Calculated properties

Crystal & Space group & Functional & Result \\
\hline
C24H26Co & P-1 & r2SCAN+rVV10 & ⟨q$_{Bader}$⟩(Co) 0.77 e; ⟨q$_{Bader}$⟩(C) -0.06 e; ⟨q$_{Bader}$⟩(H) 0.03 e \\
monoclinic C$_{2}$H$_{8}$Cl$_{3}$MnN & P2$_{1}$/c & r2SCAN+rVV10 & ΔH$_{f}$ -0.65 eV/atom \\
Pd6Bi2Te & Immm & r2SCAN & lightness (L*) 76; a* coordinate in CIELAB color space -1; CIELAB b* 6; CIE 1976 a,b chroma 6 \\
monoclinic ZnMo$_{2}$O$_{7}$ & P2$_{1}$ & r2SCAN & m$_{h}$* (∥ a) 1.9 mₑ; b-axis hole effective mass 15 mₑ \\
orthorhombic SrO$_{3}$ & Aea2 & r2SCAN & bulk modulus B$_{0}$ 65 GPa \\
Y2Pt3AuGe4 & P-4m2 & r2SCAN & average Bader volume of Y 16.0 Å^3; average Bader volume of Pt 23.6 Å^3; average Bader volume of Au 21.8 Å^3; average Bader volume of Ge 15.7 Å^3 \\
Rb2Li2NpSe4 & C2/m & r2SCAN+rVV10 & conduction-band effective mass 6.70 mₑ \\
rhombohedral FrTaF$_{6}$ & R$\bar{3}$ & r2SCAN & volume 19.1 Å^3/atom \\
orthorhombic CrVO$_{2}$Br$_{2}$ & Pmm2 & r2SCAN+U+rVV10 & opposite-spin valence band edge below the VBM 1.13 eV; opposite-spin conduction band edge above the CBM 1.30 eV \\
tetragonal BaPbCu$_{2}$F$_{8}$ & I422 & r2SCAN+U & closest Cu–F contact distance 1.89 Å; closest Pb–F contact distance 2.55 Å; closest Ba–F contact distance 2.65 Å \\
monoclinic Mn$_{2}$Au$_{5}$ & C2/m & r2SCAN & ρ × λ (worst axis) 20.4 ×10⁻¹⁶ Ω m² \\
ScFe3Si2 & P6/mmm & r2SCAN & elastic stiffness C11 295 GPa; elastic stiffness C12 78.1 GPa; elastic stiffness C13 65.4 GPa; elastic stiffness C33 356 GPa; elastic stiffness C44 89.3 GPa \\
monoclinic YIr$_{6}$B$_{5}$ & C2/m & r2SCAN & interband imaginary permittivity ε″ at 3 eV 16; interband imaginary permittivity ε″ at 5 eV 10 \\
orthorhombic Mg$_{5}$Rh$_{3}$ & Cmmm & r2SCAN & interband imaginary permittivity ε″ at 3 eV 8.2; interband imaginary permittivity ε″ at 5 eV 4.3 \\
orthorhombic Fe$_{6}$CoRh & Cmmm & r2SCAN & reflectance at 450 nm 53 %; reflectance at 550 nm 55 %; reflectance at 633 nm 55 %; reflectance at 650 nm 55 % \\
tetragonal TiAg$_{4}$ & I4/m & r2SCAN & elastic stiffness C11 155 GPa; elastic stiffness C12 79.2 GPa; elastic stiffness C13 97.3 GPa; elastic stiffness C33 137 GPa; elastic stiffness C44 65.0 GPa; elastic stiffness C66 50.4 GPa \\